Simulation summary

orthorhombic Ca2HgAs2 (space group No. 36) by DFT-HSE06 -> calculated direct band gap 0.88 eV, volumetric mass density 5.61 g/cc, energy relative to the most stable decomposition products -8 meV atom⁻¹
paraelectric SbSI (space group Pnma) by r2SCAN+D4 -> volumetric mass density 5.08 g/cc, energy relative to the most stable decomposition products -33 meV atom⁻¹; vs measured: density = 5.33 g/cm³ (308 K, X-ray)